DFT results

Task: estimate the r2SCAN+rVV10 result for one adsorbed Mo atom on a (111)-oriented Rh substrate compressed by 3% along both in-plane directions (remark: this method missed its lab check on metal adatoms; the slab's magnetism may be an artefact).
Answer: adatom binding energy relative to the free atom (negative = bound) -4.269 eV

Task: estimate the rev-vdW-DF2 result for BH3 adsorbed on the Cu (111) facet.
Answer: smallest bond length between B of the adsorbate and Cu of the surface 2.13 angstrom and longest B–H bond in the adsorbed species 1.25 angstrom

Q: What does r²SCAN give for silver diffusing by the vacancy mechanism in hexagonal Ti in P6_3/mmc (occupying the Ti lattice site, associated with a missing Ti atom) (remark: not checked against measurements)?
A: The in-plane migration barrier, (001) plane is 0.82 eV, the upper bound on the migration barrier for three-dimensional diffusion is 1.02 eV, the highest saddle-point energy for solute jumps, relative to the most stable solute–vacancy pair is 0.82 eV and the vacancy–solute binding energy, positive for attraction is 0.21 eV.

Task: estimate the r²SCAN result for a junction of two Cu3Au-type Al3Sc(111) electrodes separated by a layer of B with an areal density of 8.1 atoms nm⁻² (bottom-to-top order, close-packed directions parallel, both leads aligned) (remark: this method missed its lab check; an idealized interface; a lower structure may exist).
Answer: lowest work of separation over all cuts 2.29 J/m^2

Q: What does rev-vdW-DF2 give for the reaction Mo(NH)Cl* → MoCl* + NH* on Mo/N-terminated β-Mo2N(001)?
A: The Mo–N distance in the transition state, breaking bond is 2.78 angstrom, the absolute value of the transition-state imaginary frequency, frozen slab is 299 cm^-1, the net atomic Bader charges summed over the adsorbate in the transition state is -0.78 e and the ZPE(TS) − ZPE(reactant state) is -0.03 eV.

Task: estimate the PBEsol ΔSCF on r2SCAN+rVV10 geometries result for a C atom (in CO; bonded to O, and to 4 W of the surface) of the adsorbed product of the step CoCp(CO)2 → Co(C5H5)(CO)* + CO* on bare W(110) (coverage 0.88 per nm²) (remark: not checked against measurements; the product may have lower forms).
Answer: C 1s core-level shift relative to C bonded to O and Co in gas-phase CoCp(CO)2, after adding the work function of the adsorbate-free surface -2.98 eV

Task: estimate the HSE06 (partly with r2SCAN force constants) + T-matrix and Boltzmann transport result for Li on Mg's site in MgO in Fm-3m (charge -1, no free-carrier scattering, 1e20 defects/cm³) (remark: the same calculation in r2SCAN missed its lab check on dopants that give free carriers).
Answer: lattice thermal conductivity at 300 K with defect scattering from the mass difference only 52.2 W/mK

Task: estimate the r²SCAN result for the boron–silicon complex (B(Si)–Si(N)) in beta-Si3N4 (net charge +2, on the nitrogen lattice site with 3 N–Si bonds of 1.73 Å) (remark: such values missed their lab check; the frozen core may make Si's shifts 10 to 20% too large).
Answer: Si 2p binding energy shift relative to defect-free bulk in the initial-state approximation (single atom 1.2 Å from the defect centre) 0.84 eV, Si 2p binding energy shift relative to defect-free bulk in the initial-state approximation (single atom 2.6 Å from the defect centre) 1.92 eV, Si 2p binding energy shift relative to defect-free bulk in the initial-state approximation (single atom 2.8 Å from the defect centre) 0.75 eV, Si 2p binding energy shift relative to defect-free bulk in the initial-state approximation (single atom 3.0 Å from the defect centre) 0.45 eV, initial-state Si 2p BE shift vs. pristine bulk (one atom at 3.1 Å from the defect center, lower-valued of 2 distinct environments there) 1.06 eV and initial-state Si 2p core-level shift (CLS, binding-energy scale) from pristine bulk for one atom in the shell 3.1 Å from the defect center, higher in value of the shell's 2 site classes 1.46 eV